First-principles data

Within mBJ, Cd2Al3GaS8 (space group C2) (remark: doubtful) is found to have a directionally averaged hole effective mass (harmonic mean) of 2.437 m_e.
AlIn₂Ga₂P₃As₂ (space group Cm, no. 8) was studied in DFT-PBE, where its directionally averaged hole effective mass (harmonic mean) equals 0.138 m_e and its E_mix (ref. In₃Ga₂P₃As₂ and Al₃Ga₂P₃As₂, both Cm) equals 5.398 meV/atom.